Calculated properties

At the DFT-PBEsol level, Cd₃SbBr₃ in Pm-3m (biaxially strained by -3.6% in the (111) plane, cell otherwise fixed) shows a DOS within ~0.2 eV of E_F of 0.164 states/eV per atom, a ΔE vs. the undeformed cell of 26.74 meV atom⁻¹ and a mean in-plane stress (negative in compression) of -4.471 GPa. According to OFR2, AlCu₄Y₅ in P4/mmm has a DOS within ~0.2 eV of E_F of 0.621 states/eV per atom. According to DFT-PBEsol, Gd₂C in R-3m (under uniaxial strain of -2% in the [0001] direction) has a DOS within ~0.2 eV of E_F of 0.633 states/eV per atom, an average v_F of 2.921 10⁵ m/s, a spin polarization near the Fermi level of -3.33 %, a largest atomic spin magnetic moment of 7.085 μB, a ΔE vs. the undeformed cell of 1.594 meV atom⁻¹ and a uniaxial stress (tension positive) of -1.386 GPa. At the DFT (LDA) level, GaZn₂Y₃ in P-3m1 shows a DOS within ~0.2 eV of E_F of 0.930 states/eV per atom. At the DFT-r2SCAN level, Ni₅HfAs in P4/mmm (at the lattice parameters of TiNi₅As) shows a DOS within ~0.2 eV of E_F of 0.434 states/eV per atom. At the TASK level, AgNSiO in Cmcm shows a DOS within ~0.2 eV of E_F of 0.304 states/eV per atom. According to DFT-r2SCAN, PtHf₂Ge in P2₁/m (+1% equibiaxial strain in (001)) has a DOS within ~0.2 eV of E_F of 0.564 states/eV per atom, a ΔE vs. the undeformed cell of 2.771 meV atom⁻¹ and a mean in-plane stress (negative in compression) of 2.222 GPa. At the GW (G₀W₀@PBEsol) level, L10 RhV shows a DOS within ~0.2 eV of E_F of 1.032 states/eV per atom and an average v_F of 4.353 10⁵ m/s. According to HSE12s, Ti₄O₅ in I4/m (under uniaxial strain of +3% in the [001] direction, other dimensions fixed) has a DOS within ~0.2 eV of E_F of 0.171 states/eV per atom, a ΔE vs. the undeformed cell of 13.21 meV atom⁻¹ and a uniaxial stress (tension positive) of 13.87 GPa. At the vdW-DF3-opt2 level, Nb2AgTe4 in P3m1 shows a DOS within ~0.2 eV of E_F of 0.637 states/eV per atom. At the DFT (LDA) level, Pd₃Ge in Fm-3m shows a DOS within ~0.2 eV of E_F of 0.447 states/eV per atom and an average v_F of 7.538 10⁵ m/s. According to TM, TaN in P-62m (under uniaxial strain of +3% in the [1-100] direction, other dimensions fixed) (remark: doubtful: the average over energy may be far from the value at the Fermi level itself, and can even change the other way) has a DOS within ~0.2 eV of E_F of 0.101 states/eV per atom. At the DFT (LDA) level, Zn₅RuZr in P4/mmm shows a DOS within ~0.2 eV of E_F of 0.660 states/eV per atom. At the DFT (LDA) level, Bi2AsSeCl in I-4m2 (at 0.5 GPa) shows a DOS within ~0.2 eV of E_F of 0.133 states/eV per atom. At the DFT (LDA) level, ZnP₂ in R3m shows a DOS within ~0.2 eV of E_F of 0.321 states/eV per atom and an average v_F of 9.498 10⁵ m/s. At the DFT-HSE06 level, AgTa₃ in Pm-3n shows a DOS within ~0.2 eV of E_F of 1.275 states/eV per atom, an arithmetic mean of the Voigt and Reuss shear moduli of 15.29 GPa, an E_Hill of 44.68 GPa, a second-order elastic constant C11 of 255.8 GPa, a second-order elastic constant C12 of 160.8 GPa and a second-order elastic constant C44 of 5.38 GPa. At the LAK level, PtWS₃Te in P3m1 shows a DOS within ~0.2 eV of E_F of 0.373 states/eV per atom. According to DFT-HSE06, CsCl-type InRh in Pm-3m (under uniaxial strain of +1% in the [111] direction) has a DOS within ~0.2 eV of E_F of 0.345 states/eV per atom and an average v_F of 7.709 10⁵ m/s. At the DFT-PBEsol level, Cu5Au2Al in I4/mmm (on the lattice of Cu5Zn2Al) shows a DOS within ~0.2 eV of E_F of 0.274 states/eV per atom, an arithmetic mean of the Voigt and Reuss shear moduli of 68.06 GPa, an E_Hill of 186.6 GPa, a second-order elastic constant C11 of 311.7 GPa, a second-order elastic constant C12 of 224.1 GPa and a second-order elastic constant C13 of 218.4 GPa. At the WC level, Co₅Ge₂Si₃ in P2/m shows a DOS within ~0.2 eV of E_F of 0.626 states/eV per atom, a spin polarization near the Fermi level of -10.03 % and a largest atomic spin magnetic moment of 0.432 μB. According to DFT-PBEsol, AlZnHf₂ in Amm2 has a DOS within ~0.2 eV of E_F of 0.798 states/eV per atom, an average v_F of 3.775 10⁵ m/s, an arithmetic mean of the Voigt and Reuss shear moduli of 75.36 GPa, an E_Hill of 187.2 GPa, a ΔE (vs. Pmmm phase) of -29.23 meV atom⁻¹ and a polycrystalline Poisson's ratio ν (Hill average) of 0.242. At the DFT-r2SCAN level, Ni2Ag2In5Bi in P3m1 (at 0.5 GPa) shows a DOS within ~0.2 eV of E_F of 0.454 states/eV per atom. At the AM05+SOC level, CsCl-type RuTi shows a DOS within ~0.2 eV of E_F of 0.262 states/eV per atom. According to DFT-r2SCAN, Bi₃PtRh₄La₂ in P-4m2 has a DOS within ~0.2 eV of E_F of 0.467 states/eV per atom, an arithmetic mean of the Voigt and Reuss shear moduli of 27.23 GPa, an E_Hill of 75.50 GPa, a second-order elastic constant C11 of 139.1 GPa, a second-order elastic constant C12 of 97.47 GPa and a second-order elastic constant C13 of 94.67 GPa.